## CdI2-type hafnium disulfide
r2SCAN+rVV10 with HSE06 band edges results
n type limit below conduction band: -0.91 eV